Calculated properties

Within PBEsol on HSE06 geometries, the F_i-F_i complex in hexagonal gallium mononitride (charge -1, spin 1/2, about Cs symmetry, nucleus: Ga with 4 N at 1.96 to 1.97 Å, 1.96 Å from the atom with the most spin) (remark: the isotropic part lacks core polarization) is found to have an isotropic ⁶⁹Ga hyperfine coupling a of -43.9 MHz and an axial ⁶⁹Ga hyperfine coupling b (A∥ = a + 2b) of 0.60 MHz.

Within DD-PBE0 on HSE06 geometries, the point defect V_Ga in β-gallium sesquioxide (C2/m, No. 12) (charge +1, spin 1, on the Ga site with 4 O at a mean 1.84 Å, about C1 symmetry, nucleus: Ga with 6 O at 1.91 to 2.08 Å, 1.99 Å from the atom with the most spin) (remark: a lower, rearranged state exists; the state is in doubt; the isotropic part lacks core polarization) is found to have an isotropic ⁶⁹Ga hyperfine coupling a of -39.0 MHz and an axial ⁶⁹Ga hyperfine coupling b (A∥ = a + 2b) of -0.41 MHz.